Simulation summary

At the HSE06+D3 level, rhombohedral Zr3S5Te (space group No. 146) shows a directionally averaged hole effective mass (harmonic mean) of 0.383 m_e.